Simulation summary

Q: What does r2SCAN meta-GGA give for CsSbS2 (P21/c)?
A: The calculated bandgap is 2.16 eV.